{"compound": "Ag3PO4", "space_group": "Pmn21", "method": "r²SCAN", "elastic constant (C44) [GPa]": 5.2, "elastic constant (C55) [GPa]": 5.7, "elastic constant (C66) [GPa]": 2.6}
{"compound": "Mn4Be3Ge3O12S", "space_group": "P-43n, No. 218", "method": "r2SCAN+U", "electrons per atom (filled shells, O 2p)": 5.1, "band centre from the valence band top (filled shells, O 2p) [eV]": -3.40, "electrons per atom (filled shells, S 3p)": 5.2, "band centre from the valence band top (filled shells, S 3p) [eV]": -1.87}
{"compound": "MgCo4P8O28", "space_group": "P1, No. 1", "method": "r2SCAN+U", "bulk over shear modulus": 1.68, "longitudinal sound speed [km/s]": 5.71, "transverse sound speed [km/s]": 3.29, "mean sound speed [km/s]": 3.65, "Debye temperature [K]": 472, "minimum lattice thermal conductivity [W/(m K)]": 1.3}
{"compound": "CuAsTe2", "space_group": "Pnma, No. 62", "method": "r2SCAN+rVV10", "electron mass within layers [m_e]": 0.29, "electron density of states mass [m_e]": 0.61, "effective density of conduction states at 300 K [per cm³]": 1.2e+19, "distance to the next conduction band [eV]": 0.00, "hole mass [m_e]": 0.62, "hole mass within layers [m_e]": 0.57}